The neutral point defect Rh<sub>Ga</sub> (12-fold site) in Ga<sub>5</sub>Rh<sub>2</sub> in P-1 (28-atom cell, Ga-rich) was studied in DFT (r2SCAN), where its formation energy equals 2.1 eV.